Simulation summary

Within r²SCAN, TiAl3-type Pt₃V is found to have an energy gain of the most stable spin configuration, collinear or otherwise, over ferromagnetic alignment of 21 meV per magnetic atom.

Within DFT-LDA, L10 PdMn is found to have an energy gain of the most stable spin configuration, collinear or otherwise, over ferromagnetic alignment of 311 meV per magnetic atom.

Within r²SCAN, AlAuTi in P6₃/mmc is found to have an energy gain of the most stable spin configuration, collinear or otherwise, over ferromagnetic alignment of 13 meV per magnetic atom.